Simulation summary

With optB88-vdW, we obtain for Cl2Li5N (space group R-3m) an average volume per atom of 14.0 Å^3/atom. Calculations on KLiMgO2 (space group C2/m) with MACE-MPA-0 (machine-learned potential) yield an average volume per atom of 13.7 Å^3/atom. With PET-MAD-S 1.6+D3(BJ) (machine-learned potential), we obtain for BTe (space group R-3m) an average volume per atom of 20.2 Å^3/atom. Calculations on Cu3Sn (space group P63/mmc) (under biaxial strain of +1% in the (0001) plane) with DFT-r2SCAN yield a D(E) averaged from about 0.2 eV below to about 0.2 eV above EF of 0.280 states/eV per atom, an elastic strain energy of 1.477 meV/atom and a mean in-plane stress σ∥ (positive = tensile) of 1.707 GPa. Calculations on MgO6TeZr (space group P312) (under biaxial strain of +3% in the (11-20) plane) with DFT-PBEsol (remark: without LO-TO splitting) yield an ω_max(Γ) of 646 cm-1. With PET-MAD-S 1.6 (machine-learned potential), we obtain for YPt4Ag (space group F-43m) a G_Hill of 80.52 GPa, an E_VRH of 207.2 GPa, a single-crystal elastic constant C11 of 239.7 GPa, a single-crystal elastic constant C12 of 122.9 GPa, a single-crystal elastic constant C44 of 99.80 GPa and a Poisson's ratio νH in the Hill approximation of 0.287. Calculations on Mn2FeAl (space group F-43m) with DFT-HSE06 yield a min. optical phonon freq. at Γ (imag. as negative) of 156.5 cm-1. Calculations on As12Mg4P6S (space group I-43m) with Hartree-Fock yield an average volume per atom of 27.2 Å^3/atom. With r2SCANh, we obtain for CdF6KSc (space group P312) a calculated bandgap energy of 7.03 eV. Calculations on AlGa3P2Sb2 (space group Pmm2) with DFT-HSE06 yield a calculated bandgap energy of 0.94 eV. With DFT (LDA), we obtain for CGe4Si3 (space group Pm) (under biaxial strain of -2.4% in the (100) plane) a D(E) averaged from about 0.2 eV below to about 0.2 eV above EF of 0.140 states/eV per atom. With r2SCAN+D3(BJ), we obtain for HfI6V (space group P-31m) (remark: not the ground state) a hole effective mass (harmonic mean over directions) of 1.633 m_0 and a maximum local spin moment of 2.670 μB.